Simulation summary

PBE+D3(BJ) gives a neutral W vacancy (site 2 of 3) in NbW3S4Se4 in P3m1 (36-atom cell, from the pure elements) a defect formation energy of 5.36 eV.
r2SCAN gives a neutral missing oxygen atom (V_{O}) (next to 1 Hf and 1 Zr) in ordered Hf0.75Zr0.25O2 in I-42m (24-atom host supercell, chemical potentials taken from the elemental phases) a defect formation energy of 6.41 eV.
PBEsol gives a neutral cesium interstitial (Cs_{i}) in Be2CsBO3F2 in R32 (36-atom host supercell, chemical potentials taken from the elemental phases) a defect formation energy of 2.65 eV.
PBEsol gives a neutral missing silicon atom (V_{Si}) (site 7 of 9) in ordered Sn0.1Si0.9 in Cm (Si-rich environment, 30 atoms per supercell) (remark: doubtful: a label or description may not fit the structure that was computed) a defect formation energy of 3.07 eV.
PET-OMat-S (machine-learned potential) predicts that a neutral tungsten-on-selenium antisite defect (W_{Se}) in WSeTe in P-6m2 (24-atom host supercell, chemical potentials taken from the elemental phases) (remark: doubtful: it includes the strain energy of another functional's geometry) has a defect formation energy of 5.20 eV.
SevenNet-l3i5 (machine-learned potential) gives a neutral fluorine interstitial defect (F_{i}) in α-BiB3O6 (30-atom host supercell, chemical potentials taken from the elemental phases) a defect formation energy of -1.09 eV.
PBEsol gives a neutral oxygen interstitial defect (O_{i}) in Ga2La in P6/mmm (Ga-rich environment, 24 atoms per supercell) a defect formation energy of -3.83 eV.
r2SCAN gives a neutral K vacancy (12-fold site) in K3NbO8 in I-42m (24-atom cell, from the pure elements) a defect formation energy of 4.53 eV.
PBE+rVV10L predicts that a neutral missing arsenic atom (V_{As}) in ordered AlP0.5As0.5 in P3m1 (36-atom host supercell, chemical potentials taken from the elemental phases) (remark: doubtful: it includes the strain energy of another functional's geometry) has a defect formation energy of 3.52 eV.
SevenNet-0 (machine-learned potential) predicts that a neutral arsenic-on-indium antisite defect (As_{In}) (site 1 of 3) in ordered In0.75Ga0.25As in P1 (32-atom host supercell, chemical potentials taken from the elemental phases) has a defect formation energy of 1.02 eV.
PBE+D3(BJ) gives a neutral oxygen interstitial defect (O_{i}) in ZrTe2 in P-3m1 (Te-rich environment, 27 atoms per supercell) a defect formation energy of -1.99 eV.
PET-OMat-S (machine-learned potential) gives a neutral niobium-on-yttrium antisite defect (Nb_{Y}) in NbYC2 in R-3m (28-atom host supercell, chemical potentials taken from the elemental phases) a defect formation energy of -0.13 eV.
r2SCAN+D3(BJ)-ATM gives a neutral missing carbon atom (Va_{C}) (next to 6 Ti) in VTi3Si2C2 in P3m1 (32-atom host supercell, chemical potentials taken from the elemental phases) a defect formation energy of 3.00 eV.
PET-MAD-S 1.6+D3(BJ) (machine-learned potential) predicts that a neutral sulfur interstitial (S_{i}) in ordered WS0.5Se1.5 in P3m1 (24-atom host supercell, chemical potentials taken from the elemental phases) has a defect formation energy of 1.87 eV.
PBE+D3 predicts that a neutral missing tellurium atom (V_{Te}) in Sn2S2SeTe in P3m1 (24-atom host supercell, chemical potentials taken from the elemental phases) has a defect formation energy of 0.45 eV.
PBEsol gives a neutral hydrogen interstitial defect (H_{i}) in AlB2-type YB2 in P6/mmm (Y-rich environment, 24 atoms per supercell) a defect formation energy of -0.09 eV.
r2SCAN predicts that a neutral missing silicon atom (V_{Si}) (next to 4 Ni and 1 Pt) in Ni2Pt2GeSi3 in Pm (32-atom host supercell, chemical potentials taken from the elemental phases) (remark: doubtful: it includes the strain energy of another functional's geometry) has a defect formation energy of 1.12 eV.
PBEsol predicts that a neutral missing aluminum atom (V_{Al}) (site 6 of 6) in Al12WNbTa2 in Pmmm (32-atom host supercell, chemical potentials taken from the elemental phases) has a defect formation energy of 2.11 eV.
PBE+D3(BJ) predicts that a neutral missing boron atom (V_{B}) in AlBNP in P3m1 (36-atom host supercell, chemical potentials taken from the elemental phases) has a defect formation energy of 3.37 eV.
PBE predicts that a neutral oxygen interstitial defect (O_{i}) in rock-salt ZrC in Fm-3m (C-rich environment, 32 atoms per supercell) (remark: doubtful: it includes the strain energy of another functional's geometry) has a defect formation energy of 1.18 eV.
PBEsol gives a neutral missing niobium atom (V_{Nb}) in Nb2SrBaO6 in P4/mmm (30-atom host supercell, chemical potentials taken from the elemental phases) (remark: doubtful: it includes the strain energy of another functional's geometry) a defect formation energy of 3.19 eV.
SevenNet-l3i5 (machine-learned potential) predicts that a neutral missing phosphorus atom (V_{P}) (next to 4 Al) in Al3In3P2Sb4 in P3m1 (36-atom host supercell, chemical potentials taken from the elemental phases) has a defect formation energy of 2.80 eV.
SevenNet-0 (machine-learned potential) predicts that a neutral Nb vacancy (3-fold site) in Ta2NbN3 in P3 (36-atom cell, from the pure elements) has a defect formation energy of 1.96 eV.
PET-OMAD-S (machine-learned potential) gives a neutral titanium interstitial (Ti_{i}) in Ti5Se4 in I4/m (Ti-rich environment, 27 atoms per supercell) a defect formation energy of 0.73 eV.